Computed values

Si(100)-(2×1), with one H on each dimer atom, carrying the product of Si-H* + MoCl5 → Si-MoCl4* + HCl, reaction MoCl4* + H2 → MoHCl3* + HCl, 1.18 nm² cell | r²SCAN+rVV10 | d$_{TS}$(H–Cl) of the bond formed in the reaction 1.46 Å | d$_{TS}$(Mo–H) of the bond formed in the reaction 1.74 Å | H-H distance at the transition state, for a bond that the reaction breaks 1.10 Å | d$_{TS}$(Mo–Cl) of the bond cleaved in the reaction 2.85 Å | lower bound on ν$_{imag}$ of the transition state 96 cm-1 | ZPE contribution to the energy of the transition state measured from the separated reactants 0.09 eV